HSE06, as a correction to r2SCAN+rVV10 run on Bi₂O₃(SeO₄) (P2₁/c), (010)-oriented surface finished: HSE06 ionization potential = 8.50 eV, E_vac − E_CBM (HSE06, most stable face) = 6.51 eV
HSE06, as a correction to r2SCAN run on CaAlTaO5 (P21/c), (110) surface, against: SiC (remark: about 0.8 eV more on a face of like energy) finished: HSE06 ionization potential = 7.73 eV, electron affinity (EA) from the HSE06 hybrid functional = 2.15 eV
HSE06, as a correction to r2SCAN+rVV10 run on KNaGa₂Ti₄O₁₂(001) surface (P2₁/m), against: Si finished: HSE06 ionization potential = 5.90 eV, electron affinity (EA) from the HSE06 hybrid functional = 1.07 eV
HSE06, as a correction to r2SCAN+rVV10 run on CuAlF6 (R-3), (01-12) surface finished: HSE06 ionization potential = 12.45 eV, E_vac − E_CBM (HSE06, most stable face) = 8.59 eV
HSE06, as a correction to r2SCAN+rVV10 run on BaHfN₂(100) surface (P4/nmm) finished: HSE06 ionization potential = 3.25 eV, electron affinity (EA) from the HSE06 hybrid functional = 1.01 eV
HSE06, as a correction to r2SCAN+rVV10 run on NbTcO₆(001) surface (P4̄2₁m) (remark: the crystal distorts in a learned potential) finished: HSE06 ionization potential = 8.59 eV, E_vac − E_CBM (HSE06, most stable face) = 6.02 eV
HSE06, with the vacuum from r2SCAN+rVV10 run on HgScIO₆(0001) surface (P312) finished: HSE06 ionization potential = 8.37 eV, electron affinity (EA) from the HSE06 hybrid functional = 5.99 eV
HSE06, as a correction to r2SCAN+rVV10 run on NbO(AsO₄) (P4/n), (001)-oriented surface finished: HSE06 ionization potential = 10.44 eV, electron affinity (EA) from the HSE06 hybrid functional = 5.70 eV
HSE06, with the vacuum from r2SCAN+rVV10 run on LiAsTeO₆(0001) surface (P312) finished: HSE06 ionization potential = 8.75 eV, E_vac − E_CBM (HSE06, most stable face) = 4.02 eV
HSE06, as a correction to r2SCAN+rVV10 run on Bi₂Cr₅O₁₈(001) surface (C2) finished: HSE06 ionization potential = 9.55 eV, E_vac − E_CBM (HSE06, most stable face) = 6.79 eV
HSE06, as a correction to r2SCAN+rVV10 run on NaBiTiO₄(100) surface (P2₁/c), against: CdTe finished: HSE06 ionization potential = 5.58 eV, electron affinity (EA) from the HSE06 hybrid functional = 1.64 eV
HSE06, as a correction to r2SCAN+rVV10 run on PbZn(BO₃)₂(100) surface (P2₁/c) finished: HSE06 ionization potential = 8.43 eV, E_vac − E_CBM (HSE06, most stable face) = 5.91 eV
HSE06, as a correction to r2SCAN+rVV10 run on LiBiTiO₄(100) surface (P2/c), against: CdTe finished: HSE06 ionization potential = 5.24 eV, electron affinity (EA) from the HSE06 hybrid functional = 1.68 eV
HSE06, as a correction to r2SCAN+rVV10 run on GaAlAs₂O₈(101̄1) surface (P3̄1m) finished: HSE06 ionization potential = 9.56 eV
HSE06, as a correction to r2SCAN+rVV10 run on Rb2K4Mg3Si3Te6Se6 (P-421m), (100) surface finished: HSE06 ionization potential = 5.84 eV, E_vac − E_CBM (HSE06, most stable face) = 3.60 eV
HSE06, as a correction to r2SCAN+rVV10 run on In(SeO₄)(OH) (P1̄), (100)-oriented surface, against: Si (remark: about 0.9 eV less on a face of like energy) finished: HSE06 ionization potential = 10.76 eV, electron affinity (EA) from the HSE06 hybrid functional = 5.90 eV